formula  symmetry  system  theory  result
InP  -  S migration by the interstitial mechanism, zinc-blende, charge 0  DFT-HSE06  3D migration barrier 0.97 eV
(Bi0.875V0.125)2Te3  R-3m  chemically disordered alloy  r2SCAN+rVV10  volume per atom 34.0 Å³/atom
Ag2GeHgSe2Te2 (010) surface  Fmm2  terminated by Te over 2 Ag  r2SCAN+rVV10  work function φ 5.28 eV
InO6Sr2Ta  C2/m  neutral vacancy on the Ta sublattice (V_Ta), Ta-rich regime  DFT-r2SCAN  ΔEf without atomic relaxation 19.89 eV; ΔM_net 1 μB